formula & symmetry & functional & remark & result & observed \\
\hline
NaPd5Si2 (121) surface & Immm & r²SCAN & - & surface energy 1.24 J/m² & - \\
TmN & Fm-3m & G0W0@HSE06 & 4f levels left out & least direct gap by G0W0 from HSE06 1.94 eV; excess of the least direct gap over the band gap by G0W0 from HSE06 0.55 eV & - \\
rock-salt TiC & Fm-3m & GGA-PBEsol & - & shear modulus 190 GPa; Young's modulus 461 GPa & shear modulus 182 GPa (cubic, polycrystal, 293 K), Young's modulus 470 GPa (fcc) \\
Mn2Pd5Zn (201) surface & Pbam & r²SCAN & - & work function 4.59 eV & - \\